Calculated properties

Compound  Case  Functional  Remark  Harmonic wavenumber [cm-1]
4H-SiC  Si_C-Sc_Si complex, 4H polytype, charge +3, Cs symmetry, local vibrational mode: the 2nd highest of 3, mostly of atoms other than the defect's Si, in a phonon gap  HSE06 at r2SCAN's lattice  its lab check passed, but had no case like this  702
low-cristobalite SiO₂(101) (single-silanol coverage: 4.9 nm⁻²)  band of the O-C stretch of CH bonded to two C and O (mixed with the Si-O stretch of OH bonded to Si; the lower in wavenumber of 2 such; one mode per cell) at the reacting site after the step O-SiMe3* + [AlMe2(OiPr)]2 → O-Al2Me3(OiPr)2* + SiMe4 (earlier: SiMe3(NMe2) binds at O-H and loses NMe2 as HNMe2), simulation cell of 1.6 nm²  r2SCAN+rVV10  such values missed their lab check in r2SCAN+rVV10; the product may have lower forms  966